Computed values

Task: estimate the HSE06 hybrid DFT result for CsInSe2 (space group I-4m2).
Answer: lowest zone-center optical phonon frequency (negative if imaginary) 51.14 cm^-1

Q: What does DFT (PBEsol) give for Pd7V (space group I4/mmm) (uniaxial strain ε = +1% along [110])?
A: The lowest zone-center optical phonon frequency (negative if imaginary) is 106.1 cm^-1.

Q: What does r2SCAN meta-GGA give for LuTi2Ga4 (space group I4/mmm) (+3.6% uniaxial strain along [001])?
A: The lowest zone-center optical phonon frequency (negative if imaginary) is 62.60 cm^-1.

Task: estimate the r2SCAN meta-GGA result for Ta10MoW (space group C2/m) (+1.5% biaxial strain in the (001) plane).
Answer: lowest zone-center optical phonon frequency (negative if imaginary) 61.89 cm^-1

Q: What does HISS give for Li3N (space group Pm-3m)?
A: The lowest zone-center optical phonon frequency (negative if imaginary) is 271.8 cm^-1.

Task: estimate the r2SCAN meta-GGA result for Cs3FCl2 (space group P-3m1).
Answer: lowest zone-center optical phonon frequency (negative if imaginary) 42.26 cm^-1

Task: estimate the r2SCAN meta-GGA result for trigonal BaSi2 (space group P-3m1) (uniaxial strain ε = -2.4% along [0001]).
Answer: lowest zone-center optical phonon frequency (negative if imaginary) 144.5 cm^-1

Task: estimate the PET-MAD-S 1.6 (machine-learned potential) result for TiHfSi4C6 (space group Cm).
Answer: lowest zone-center optical phonon frequency (negative if imaginary) 149.7 cm^-1